YScV$_{2}$Si$_{4}$S$_{4}$ (space group I4mm, No. 107) was studied in PBEsol, where its energy of formation equals -0.94 eV per atom.

Within PBE, rock salt CaO(110) surface (8.6-Å-thick slab) is found to have a surface energy of 1.50 J/m². Measurements on CaO (Fm-3m) find a mean surface energy of 1.31 J/m² (298 K, surface enthalpy).